Calculated properties

monoclinic Ta1 V5 (P2/m) / hybrid DFT (HSE06) (remark: doubtful: it relaxed to a cell whose proportions differ from the given one's by over 8%) / calculated VBM–CBM gap 0.00 eV
orthorhombic Ge1 Rh1 Te1 (Pbca) / DFT-PBEsol / calculated VBM–CBM gap 0.21 eV
monoclinic Al8 Mo2 Nb1 (C2/m), (100) surface plane, 4.5 Å thick film / HSE12s / calculated VBM–CBM gap 0.00 eV
monoclinic Co4 Mg6 Sc1 Y3 (Cm) / HSEsol+SOC / calculated VBM–CBM gap 0.00 eV
monoclinic Nb2 S10 Sn3 (C2/m), ultrathin sheet, 2 layers thick / HSE06+D3(BJ) (remark: doubtful: differences from other cells or methods may come from unequal k-meshes, smearings or other settings) / calculated VBM–CBM gap 0.43 eV
triclinic ordered Mg0.8Zn0.2S0.2Se0.8 (P1) / hybrid DFT (HSE06) / calculated VBM–CBM gap 3.54 eV
tetragonal Au2 Zr1 (I4/mmm), (100) surface plane, 3.5 Å thick film / DFT (r2SCAN) / calculated VBM–CBM gap 0.00 eV
ordered Hg0.5Zn0.5Se, (100)-oriented film, ~11 Å thick ({10-10} of the parent hexagonal lattice) / hybrid DFT (HSE06) / calculated VBM–CBM gap 1.75 eV
Sc3Rh2Al (P4/mmm), (101) surface, 12.3 Å film / SG4 / calculated VBM–CBM gap 0.00 eV
tetragonal Hg1 Sb2 (I41/amd), (110) surface plane, 10.3 Å thick film / DFT (LDA) / calculated VBM–CBM gap 0.00 eV
trigonal Cu2 P2 Th1 (P-3m1) / hybrid DFT (HSE06) / calculated VBM–CBM gap 0.56 eV
tetragonal La1 Si4 Sr1 (I-4m2), (100) surface plane, 6.6 Å thick film / HISS+SOC / calculated VBM–CBM gap 0.00 eV
monoclinic Ag1 Br1 H3 N1 (P21/m), (010) surface plane, 5.9 Å thick film / hybrid DFT (HSE06) / calculated VBM–CBM gap 3.79 eV
monoclinic Cd3 S1 Se1 Te4 Zn3 (Cm) / DFT-PBEsol / calculated VBM–CBM gap 0.66 eV
monoclinic Ca1 Ga1 I3 (C2/m), (110) surface plane, 19.4 Å thick film / hybrid DFT (HSE06) / calculated VBM–CBM gap 3.78 eV
SrPdRuGe2 (I-4m2), (100) surface, 8.4 Å film / DFT (r2SCAN) / calculated VBM–CBM gap 0.00 eV
trigonal Cu2 Ga2 Mg1 Sr1 (P-3m1), (11-20) surface plane, 6.4 Å thick film / hybrid DFT (HSE06) / calculated VBM–CBM gap 0.00 eV
orthorhombic Ge1 Se1 Te1 (Pmm2), ultrathin sheet, 2 layers thick / HSE06+D3(BJ) / calculated VBM–CBM gap 0.00 eV
monoclinic Ge1 S1 Se1 (P21/c) / HSE06+D3 / calculated VBM–CBM gap 2.96 eV
In2 Pd3 Sb1, (110)-oriented film, around 12 Å in thickness, indices relative to the ordered structure's axes, outermost In exchanged for Tl / hybrid DFT (HSE06) / calculated VBM–CBM gap 0.00 eV
rhombohedral C1 Ge1 Si3 (R-3m), (11-20) surface plane, 7.2 Å thick film / HISS / calculated VBM–CBM gap 0.00 eV
tetragonal Al1 Ba1 Sn1 Zn2 (I4mm), (100) surface plane, 4.6 Å thick film / hybrid DFT (HSE06) / calculated VBM–CBM gap 0.00 eV
Ir4 Ni1 Rh4, (110)-oriented film, around 11 Å in thickness, indices relative to the ordered structure's axes, outermost Ir exchanged for Pt / HISS / calculated VBM–CBM gap 0.00 eV
orthorhombic copper germanium selenide (Cmc21) / r2SCAN50 / calculated VBM–CBM gap 3.24 eV [observed: Cu2GeSe3 (Imm2): band gap = 0.8 eV]
rhombohedral C4 Nb1 Ta2 V1 (R3m), (11-20) surface plane, 4.6 Å thick film / HISS / calculated VBM–CBM gap 0.00 eV
tetragonal Al3 Nb1 Ni2 (P4/mmm), (110) surface plane, 8.1 Å thick film / DFT-PBEsol / calculated VBM–CBM gap 0.00 eV
orthorhombic Cd1 O8 Sn7 (Pmm2) / hybrid DFT (HSE06) / calculated VBM–CBM gap 0.00 eV
zinc-blende aluminium phosphide (F-43m) / evGW0@r2SCAN / calculated VBM–CBM gap 2.54 eV [observed: band gap = 2.45 eV (300 K)]
tetragonal Ge2 Mn1 Pt7 (I4/mmm), (100) surface plane, 3.9 Å thick film / DFT-PBEsol / calculated VBM–CBM gap 0.00 eV
hexagonal C1 Cr1 Ga1 Nb1 (P63mc) / hybrid DFT (HSE06) / calculated VBM–CBM gap 0.00 eV
Sc2RuSn (P4/mmm) / hybrid DFT (HSE06) / calculated VBM–CBM gap 0.00 eV
tetragonal Cu1 In3 Pd2 (P4/mmm) / DFT (LDA) / calculated VBM–CBM gap 0.00 eV